ωB97X-D3(BJ) run on the gas-phase oxygen transfer RhH(PF3)3 + N2O → RhH(O)(PF3)3 + N2 finished: Hirshfeld charge q_Rh in reactant 1 = -0.06 e, length of the reacting N–O bond in the second reactant = 1.18 angstrom, N–O Mayer bond order in the second reactant (reacting bond) = 1.74, Hirshfeld stockholder charge on the N atom where the second reactant reacts = 0.22 e